Computed values

RPBE on r2SCAN+rVV10 geometries predicts that a ferroelectric Pca2_1 ZrO2(001) film sandwiched between Ti-terminated TiN(111) electrodes under short-circuit conditions (8 cation planes thick, rock-salt TiN strained to fit the film, abrupt single-domain model, polarization counted from cubic fluorite, with 1 O added for each outermost cation at its top interface, at the bottom electrode) (remark: the same calculation in r2SCAN+rVV10 missed its lab check; includes any change in the interface's bonding) has a change in the interfacial barrier EC − EF on ferroelectric switching (P away from minus toward the electrode) of 0.32 eV.
hybrid DFT (HSE06) gives an O vacancy near an interface of the Al-doped HfO2/SiO2 bilayer on Si(001) (0.8 Å into the amorphous SiO2 from interface 2, the first interface of SiO2 with HfO2, total charge 0, reaction: Si-Si + a free H atom → Si• + H-Si, or a bridge of H) (remark: one path at one site in one model; may include a change elsewhere in the stack; not checked against measurements) a barrier for the forward reaction of 0.04 eV, a reverse activation energy of 0.95 eV and an EFS − EIS of -0.90 eV.
r2SCAN + T-matrix and Boltzmann transport predicts that Co on Ga's site in zinc-blende GaSb (F-43m) (charge -1, 3 unpaired electrons, no free-carrier scattering, 1e20 defects/cm³) (remark: this method missed its lab check on dopants that give free carriers; the defect's scattering is probably a little low; leaves out scattering by the defect's spin or reorientation) has a κ_lat at room temperature with the defect modeled as a pure force-constant perturbation of 29.7 W/m·K.
DFT-PBEsol predicts that a single Os adatom on the Ti(0001) surface (remark: the program warned about an electronic state) has a shortest adatom–Ti bond length at the global-minimum site of 2.31 Å, an adatom z coordinate at its ground-state site, with the clean surface's topmost atom at z = 0 of 1.55 Å and a Hirshfeld spin moment (absolute value) of the adsorbed atom at its global-minimum adsorption site of 0.00 μB.
HSE06 ΔSCF on r2SCAN+rVV10 geometries gives a C atom (in CH3; bonded to 3 H, and to Zn of the surface) of reacted InMe3 (split into C2H6In (on F and O) and CH3 (on Zn)) on fluorinated wurtzite ZnO(10-10) slab, 11.9 F per nm² (adsorbed at an areal density of 0.75/nm²) (remark: its lab check passed, but had no case like this; the surface is metastable, as it has a lower form; other products may be lower) an EB(C 1s) (adsorbate-free surface E_vac = 0, calibrated to one experimental line) of 289.96 eV.
r2SCAN+rVV10 predicts that tetragonal SrTiO3(001) with a SrO top layer, originally bare, after O-to-Br substitution of 2.5 O per nm² at 2 Br per replaced O (1.21 nm² slab cell) (remark: a rebuilt layer, which a real surface needn't reach) has a mean Bader net atomic charge of added bromine atoms bonded to 4 strontium and 1 titanium of -0.79 e, a mean Br-Ti bond length for added Br bonded to 4 Sr and 1 Ti of 3.129 Å and a Br–Sr bond length averaged over added Br with 4 Sr and 1 Ti neighbours of 3.177 Å.
PBEsol on HSE06 geometries predicts that tantalum at the aluminum position in corundum (Al2O3) (charge -1, spin 3/2, about C3 symmetry, nucleus: Al with 6 O at 1.79 to 2.01 Å, 3.24 Å from the atom with the most spin, mean of 3 alike) has a ²⁷Al CQ of -4.94 MHz and a spin density integrated over the atom's Voronoi cell of 0.010 electrons.
harmonic transition-state theory on RPBE//rev-vdW-DF2 gives the reaction CH2OH* → HCHO* + H* on Al-terminated NiAl(100) a log10 of the forward rate coefficient in s⁻¹ at 200 °C of 9.0, a log10 of the forward rate coefficient in s⁻¹ at 300 °C of 9.7, a log10 of the forward rate coefficient in s⁻¹ at 400 °C of 10.1 and a base-10 logarithm of the per-site reverse rate constant in s⁻¹ at 300 °C and unit coverages of 1.6.
DFT (r2SCAN) gives diffusion of the pair of substitutional Si and a vacancy on Al sites along the Σ11 (113)[1-10] symmetric tilt grain boundary in L12 Al3Sc (remark: not checked against measurements) a segregation energy relative to the same defect in bulk Al3Sc (negative = favourable) of -0.17 eV.
optB88-vdW on rev-vdW-DF2 geometries predicts that an ordered monolayer of the sulfonic acid C12H26O3S (R-SO3H → RSO3* + H*, R = dodecyl, H* on a surface anion) on bare hexagonal La2O3(0001) (coverage 3.74 molecules nm⁻², 2 per surface cell) (remark: this kind of calculation missed its lab check; such changes were mostly too negative; includes a rearrangement of the surface) has a coating-induced work function change Δφ from the vacuum level shift under flat-band conditions of -1.13 eV.
harmonic transition-state theory on rev-vdW-DF2 gives the reaction Co(tmeda)Cl2* → CoCl2* + tmeda* on Si-terminated CoSi2(111) (tmeda: tetramethylethylenediamine) (remark: this method missed its lab check on barriers) a log10 of the forward rate coefficient in s⁻¹ at 200 °C of 6.6.
DFT (r2SCAN) predicts that the aluminum-sulfur pair (Al_{Hf}–S_{O}) in monoclinic HfO2 (P21/c) (charge -1, on the O site with 4 Hf at 2.14 to 2.25 Å, atom: Al with 4 O at 1.80 to 1.99 Å and 1 S at 2.24 Å, part of the defect) has an Al Bader charge q (ground state) of 2.48 e.
r2SCAN+rVV10 gives Ti-doped Pbcn HfO2 (6.25 cat.% Ti) (in-plane cell vectors of the polar phase's (001) plane scaled by +1% biaxial strain, own orientation of lowest energy, one special quasi-random Hf30Ti2O64 cell) a volume per cation of 36.94 Å3 and a mean in-plane stress (tensile positive) of 9.0 GPa.
r2SCAN+rVV10 predicts that V_W in the near-interface region of amorphous HfO2 on a WSe2 monolayer (3.2 Å into the 2D WSe2 monolayer from interface 1, 6 Se nearest neighbours) (remark: one site in one model; the carrier is trapped on other atoms nearby; not converged with the cell's size; a broken-symmetry spin state; the same calculation in HSE06 missed its lab check) has a Fermi level at the -2/-4 charge-state crossover, relative to the monolayer WSe2 VBM of 0.86 eV.
RPBE//rev-vdW-DF2 gives the reaction Al(Me-amd)(CH3)* → Al(Me-amd)* + CH3* on Al/Cu-terminated η2-CuAl(001) (axes b < c < a) (Me-amd: N,N'-dimethylacetamidinate) a forward barrier Ea,fwd, referenced to the adsorbed reactant of 1.03 eV.
LAK on r2SCAN geometries predicts that an O atom (bonded to 3 In; 2.53 Å from the defect) at an O vacancy holding two H (charge 0; as two H on metals; the missing O was bonded to 1 In, 1 Ga and 2 Zn; nearest metals Ga at 1.6 Å, Zn at 1.9 Å, In at 2.5 Å, Zn at 2.7 Å and Zn at 3.4 Å) in amorphous In-Ga-Zn oxide (In:Ga:Zn = 4:2:3) (remark: such values missed their lab check; a learned potential made the glass; the sign means little, as η is near 1) has a ¹⁷O quadrupolar coupling constant C_Q of -3.89 MHz.
DFT-PBEsol predicts that a (101)-oriented TiO2/HfO2 superlattice in the rutile structure (1 and 3 cation planes in turn, stress-free, space group Pc, the ideal rutile cell's axes, single domain at 0 K and fixed strain) (remark: the same calculation in r2SCAN+rVV10 missed its lab check; the cell is polar, so this may be a frozen ferroelectric's response; undoped rutile TiO2 comes out much too soft) has an effective dielectric permittivity across the layers for a field swing of ±1 MV/cm of 36.0, an induced polarization P_ind (1 MV/cm, E ⊥ layers) of 3.10 μC/cm2 and a capacitive energy density with an electric field of 1 MV/cm across the layers of 1.55 J/cm³.
one-shot HSE06 on r2SCAN+rVV10 orbitals and geometries gives a free-standing (101) film of 6 cation layers cut from rutile (P42/mnm) GeO2 (2×1 cell, with 1 × (3 O replaced by 2 N) on each face per 46 Å² cell) (remark: not checked against measurements) a surface energy per unit area (mean of both faces, relative to the crystal and free NH3 and H2O at 0 K) of 2.14 J/m², a relative energy with respect to bulk rutile (P42/mnm) and isolated NH3 and H2O molecules at 0 K of 516.0 meV per cation, an E_sub per 2 N replacing 3 O (bare film reference, NH3 source, H2O by-product, negative if favorable) of 1.560 eV and a change in ionization potential relative to the bare film (from the bulk VBM, averaged over both surfaces) of 0.47 eV.
DFT (r2SCAN) predicts that an In atom (bonded to 6 O at 2.11 to 2.43 Å) in indium gallium oxide (amorphous, 1 In per 5 Ga) (defect-free quenched configuration #6) (remark: such values missed their lab check, which had only other elements; a learned potential made the glass) has an indium-115 quadrupolar coupling C_Q of -155 MHz and an asymmetry parameter of the nuclear quadrupole interaction of 0.29.
hybrid DFT (HSE06) gives the boron-sulfur pair (B_{Si}–S_{O}) in alpha-quartz SiO2 (spin-1/2 center with charge 0 and roughly C1 symmetry) a total spin population on the B atoms of 0.00 electrons, a total spin population on the O atoms of 0.12 electrons, a total spin population on the S atoms of 0.87 electrons and a total spin population on the Si atoms of 0.01 electrons.
r2SCAN+rVV10 predicts that polar orthorhombic (Pca21) Hf0.5Zr0.5O2 with Sn on 6.25% of the cation sites ((001) thin film under +2% biaxial strain, one quasirandom Hf15Zr15Sn2O64 supercell) has a mean O bond length of 2.143 Å.
ωB97M-V/C-PCM//B3LYP-D4 predicts that the Sn(OH)3-OSi(OH)3 + HF2⁻ reaction in water (Sn–O bond breaking, Sn silicate cluster model) (3 additional explicit H₂O, etchant at 1 mol L⁻¹, path starting with binding of the new group at the metal center) (remark: this method missed its lab check; includes the metal's uptake of water; the metal may hold too few waters; forms with a further bridge, which can be much lower, were left out) has a Gibbs energy change ΔG for forming the prereaction complex from the separated reactants at 25 °C of -62.9 kJ/mol, a ΔG(TS2) vs. separated reactants (Sn–F formation, 2 H transfers, 25 °C) of -52.4 kJ/mol, a free energy of intermediate 2, with the bond unbroken and a new non-aqua ligand on the metal centre, relative to the isolated reactants at 25 °C of -96.9 kJ/mol and a free energy at 25 °C of the third activated complex (cleavage of the Sn-O bond) with the separated reactants taken as zero of -67.9 kJ/mol.
B2GP-PLYP-D3(BJ)//ωB97X-D3(BJ) predicts that the gas-phase dissociative ionization e⁻ + SbH(iPr)2 → SbH(iPr)⁺ (rearranged) + iPr + 2 e⁻ (remark: not checked against measurements) has a 0 K thermochemical threshold energy of 9.76 eV.
r2SCAN+rVV10//rev-vdW-DF2 predicts that the HI adsorbate on the Si/Ti-terminated Ti5Si3(0001) facet (remark: the same calculation in rev-vdW-DF2 missed its lab check; run without spin, with rev-vdW-DF2's change with spin added; the program warned about an electronic state; some starts fell apart, so it may be short-lived) has an adsorption energy, with more negative values meaning stronger binding of -0.87 eV.